DFT results

crystal; symmetry; experiment; functional; ΔE_f [eV atom⁻¹]
InPd₅As; P4/mmm; -; r²SCAN; -0.53
HfNiNa₂O₄; C2/c; -; r2SCAN+U; -2.48
Mo₃WTa₂; P3̄m1; -; r²SCAN; -0.17
Ti2O3; Immm; Ti2O3 (s-A (low-temperature), R-3c): formation enthalpy = -1520.8 kJ/mol (298 K); r2SCAN+U; -3.15
Bi₃S₄; R3̄m; -; r2SCAN+D4; -0.32
CuTe₂; P3̄m1; -; r2SCAN+rVV10; -0.01
Ta₂AsTe; P6̄m2; -; r²SCAN; -0.23
TiSr₂SiN₄; Pca2₁; -; r²SCAN; -1.41
TcBe₄SrO₇; P6₃mc; -; r2SCANh; -2.81
ScI3; R-3c; ScI3 (R-3): formation enthalpy = -531.7 kJ/mol, or -1.378 eV/atom (298 K); r²SCAN; -1.35
CdCu₂SiO₄; I4̄2m; -; r²SCAN; -1.49
Co₃Ge; Fm3̄m; -; r²SCAN; -0.02
BeCd₂HgTe₄; Pmm2; -; r2SCAN+rVV10; -0.38
MgTe₃; Cmcm; -; HSEsol; -0.33
Al₂La₃I₄; P3̄m1; -; r²SCAN; -1.30
CoFeO3; Pnma; -; r2SCAN+U; -1.36
LiTi3N4; C2/m; -; r²SCAN; -1.73
Ta₂Ca₂O₆F; Fd3̄m; -; PBEsol; -3.10
CaC2; Pa-3; CaC2 (α): formation enthalpy = -62.8 kJ/mol (298 K); r²SCAN; -0.08
AlCoFe₄Si₄; R3m; -; PBEsol; -0.61
Pt₂TiZr₃N; Fd3̄m; -; r²SCAN; -1.33
W₂HgSmO₈; P2₁/c; -; r2SCAN+rVV10; -2.46
Os8Al4Ge3Si6; Cc; -; r²SCAN; -0.40
Ni₂SbTe₂; P6₃/mmc; -; r2SCAN+rVV10; -0.28